DFT (r2SCAN) predicts that the (101) MnP-type NiGe surface (no spin) has a surface formation energy of 1.50 J m-2.
r2SCAN+rVV10 gives the (100) Cu2ZnSiTe2S2 surface (C2, No. 5) (remark: may be polar) a surface formation energy of 1.01 J m-2.
DFT (r2SCAN) gives the (101) Co(C6H6O2N4S)2(NO3)2 surface (P-1, No. 2) a surface formation energy of 0.10 J m-2.
DFT (r2SCAN) gives the (10-14) surface of cadmium indium aluminum oxide (Cd3InAlO6) (R3m, No. 160) (remark: may be polar) a surface formation energy of 1.03 J m-2.